Simulation summary

RPBE molecular dynamics run on pristine W(100), one impact of a neutral 8 eV He atom, θ = 0°, trajectory passing 1.29 Å from one outermost W and 1.64 Å from a second outermost W, substrate at 0 K (remark: not checked against measurements; the slab relaxed to another structure in this functional; one trajectory, not a mean) finished: maximum depth d_max of He below the topmost host atom (negative above it) = 0.33 angstrom, maximum recoil energy of any slab atom = 0.46 eV